DFT results

| Formula | Space group | System | Theory | Remark | Result |
|---|---|---|---|---|---|
| amorphous InGaZnO4 (cooled at 3 K/ps) | - | O atom (bonded to 1 In and 2 Ga; 3.29 Å from the defect) at interstitial H (charge -1; as H on metal; nearest metals Zn at 1.7 Å, In at 1.8 Å, In at 2.8 Å, Ga at 3.3 Å and Zn at 3.5 Å) | HSE06 on r2SCAN geometries | such values missed their lab check; a learned potential made the glass; usually not the lowest form at this charge | quadrupole coupling C_Q of ¹⁷O 5.01 MHz |
| oxidation of the In–As bond in InAs (modeled as the cluster In(OH)2(H2O)-AsH2) by H2O2 together with H3O⁺ in water | - | microsolvated by 3 additional waters, 1 M etchant with its components preassociated, oxidation via a stepwise route | ωB97M-V/SMD//B3LYP-D4 | this method missed its lab check; probably too high, as this functional overestimates saddles with a long O-O bond; includes the metal's uptake of water; the metal may hold too few waters | electronic energy of the first transition state relative to the separated reactants (As-O forms, O-O breaks and 2 H transfers) 14.9 kJ/mol |
| dissociative electron attachment to gas-phase ZrClBr3 yielding ZrClBr2⁻ + Br | - | - | ωB97M-V//ωB97X-D3(BJ) | not checked against measurements; a ground state's spin is unsure | thermochemical threshold energy at 0 K 2.57 eV |
| Ru(0001) with 8.9×10¹⁴ F/cm² on its terrace | - | etch step *RuOF2 + *F → RuOF3(g) (the Ru is an adatom, and takes F from the terrace), surface area of 1.01 nm² per cell | RPBE//r2SCAN+rVV10 | not checked against measurements | activation barrier 0.46 eV; reverse barrier (from the adsorbed products) 0.59 eV |
| surface reaction Ta(cyclo[CCHCHCHCH])(CO)4(ads) → Ta(CO)4(ads) + cyclo[CCHCHCHCH](ads) on TaSi2(10-12) (Si termination) | - | - | optB88-vdW//rev-vdW-DF2 | the same calculation in rev-vdW-DF2 missed its lab check; the surface itself rearranges; the barrier may be far too high, as the path may not begin at the reactant's lowest pose | activation barrier from the adsorbed reactant 1.00 eV |
| gaseous CuCl(PH3) | - | name: chloro(phosphine)copper | ωB97X-D3(BJ) | - | zero-point energy 0.784 eV; lowest harmonic wavenumber 84 cm-1; highest harmonic wavenumber 2522 cm-1 |
| orthorhombic palladium monosilicide | Pnma | Si excess of 0.2 at.% | RPBE + transition-state theory with r2SCAN vibrations | the same calculation in r2SCAN missed its lab check on diffusion in compounds; a lower path may exist | Arrhenius activation energy at 300 °C of the net-transport (not tracer) diffusivity of Si (along a) 2.35 eV; log10 of the net-transport (not tracer) diffusivity of Si in cm²/s at 100 °C (along a) -30.4; log10 of the net-transport (not tracer) diffusivity of Si in cm²/s at 300 °C (along a) -20.2; log10 of the net-transport (not tracer) diffusivity of Si in cm²/s at 400 °C (along a) -17.1 |
| bare Co(0001) | - | reaction AlMe2(OiPr) → C5H12AlO* + H* (by C-H scission; AlMe2(OiPr) = isopropoxodimethylaluminium), 0.84 nm² cell | r2SCAN+rVV10 | - | lower bound on the transition state's imaginary frequency 866 cm-1 |
| antipolar orthorhombic (Pbca) ZrO2 with Cd on 6.25% of the cation sites and compensating vacancies on 3.12% of the O sites | - | stress-free, one quasi-random Zr30Cd2O62 cell | r2SCAN+rVV10 | not checked against measurements | energy relative to the polar Pca21 phase -15.9 meV per formula unit |
| baddeleyite-type hafnium(IV) oxide | - | Rh at an interstitial site, total magnetic moment 1 μB for q = +4 and 0 μB for q = +3 | HISS | an unsure charge correction; the host also self-traps holes; such barriers missed their lab check, and real ones can be far lower | classical capture barrier from the configuration-coordinate curves (hole capture at charge +3) 0.05 eV; Marcus capture barrier (hole capture at charge +3) 0.05 eV |
| amorphous SiO2 with a surface OH density of 4.1 nm⁻² | - | etch step (*O)2SiCl2 + HF(g) → (*O)SiCl2F + *OH (HF breaking the Si-O back bond; once the site has reacted with 1 HCl), Si site with initial bond lengths Si-O 1.60, 1.61 Å and Si-Cl 2.02, 2.04 Å, breaking the 1.61 Å bond, 1.45 nm² cell | RPBE//r2SCAN+rVV10 | not checked against measurements; one patch of a glass that a learned potential made; one site of one small amorphous model; the surface is metastable, as it has a lower form | adsorption energy before reaction (negative if bound) -0.30 eV; reaction energy (from the separated reactants to the product) -0.58 eV |
| Ir | Fm-3m | interstitial Cl, most stable site, Cl next to 4 Ir, Cl taken from Cl2 gas | RPBE on rescaled r2SCAN geometries | not checked against measurements; the small cell strains the interstitial, raising its energy | solution energy (without zero-point energy) 8.24 eV; solution energy (with zero-point energy from r2SCAN) 8.32 eV |